Na2Li2PbSb2 (R-3m), (0001) surface, 8.4 Å film | HSE06 | electron affinity 1.7 eV
CdBr₂ (R3̄m, #166), 2D slab, 4L | HSE06+D3 | electron affinity 3.9 eV
MgBeSe₂(010) surface (Cm, #8), thickness t = 7.7 Å | HISS | electron affinity 2.7 eV
BeHgS₂(110) surface (I4̄2d, #122), thickness t = 7.7 Å | HSE06 | electron affinity 3.6 eV
CoPS(100) surface (Pca2₁, #29), thickness t = 10.7 Å | LDA | electron affinity 5.0 eV
Cs₂PoAt₆(111) surface (Fm3̄m, #225), thickness t = 6.9 Å | TASK | electron affinity 3.5 eV
Mg₆SSe₅(010) surface (C2/m, #12), thickness t = 11.5 Å | GAM | electron affinity 3.8 eV
In6PSb5 (C2), (100) surface, 6.8 Å film | HSE06 | electron affinity 4.3 eV